[LDA] Re1 S4 Zr1 [P-6m2, No. 187]: DOS near EF (about ±0.2 eV) = 0.601 states/eV per atom, largest atomic spin magnetic moment = 0.000 μ_B
[LAK] rhombohedral potassium niobate, at 2 GPa: theoretical lowest direct band-gap energy E_dir = 3.544 eV